Within r2SCAN+rVV10, NaLuTi2O6 (Amm2, orthorhombic) (at 5 GPa) is found to have a hole effective mass (harmonic mean over directions) of 1.415 m0.
CuAlTi2O6 (R3) was studied in MACE-MPA-0+D3(BJ) (machine-learned potential) (remark: without LO-TO splitting), where its highest Γ-point phonon frequency equals 695 cm-1.